- delafossite AgInO2 (space group R-3m), Ca substituting for Ag, 1 in 7: PBEsol substitutional energy -3.48 eV
- Mg2Pb2S3Se (space group Pm), Sb substituting for S (site 3 of 3), 1 in 12: WC (remark: doubtful: it includes the strain energy of another functional's geometry) substitutional energy 2.85 eV
- OsCs2Cl5Br (space group #107), iodine on the bromine site (I_Br), 1/4 substitution: r2SCAN substitutional energy 0.46 eV
- Sc2TiRu3Si3 (space group Cm), Ni substituting for Si (next to 3 Ru, 4 Sc and 2 Ti), 1 in 9: HSE06 substitutional energy 1.37 eV
- Zn2AgSc (space group #225), hafnium on the scandium site (Hf_Sc), 1/8 substitution: optB88-vdW (remark: doubtful: it includes the strain energy of another functional's geometry) substitutional energy 0.68 eV
- Ga2CoMn (space group #139), tin on the gallium site (Sn_Ga), 1/16 substitution: PET-OMat-S (machine-learned potential) substitutional energy 1.15 eV
- ScCuZnAl (space group F-43m), Mn substituting for Sc, 1 in 8: SOGGA (remark: doubtful: it includes the strain energy of another functional's geometry) substitutional energy 1.92 eV
- AlSr2O3H (space group #107), cadmium on the aluminum site (Cd_Al), 1/9 substitution: r2SCAN substitutional energy 7.17 eV
- Pb4Hf3TiO12 (space group Pm), Sn substituting for Pb (site 3 of 3), 1 in 8: PBEsol substitutional energy 0.09 eV
- V2W (space group I4/mmm), Cr substituting for V, 1 in 18: PET-OMat-S (machine-learned potential) substitutional energy -0.01 eV
- alpha-MoNiO4, hydrogen on the oxygen site (H_O) (site 5 of 5), 1/16 substitution: r2SCAN substitutional energy 3.74 eV
- In2Hf4BN (space group #164), lead on the indium site (Pb_In), 1/8 substitution: r2SCAN substitutional energy 0.17 eV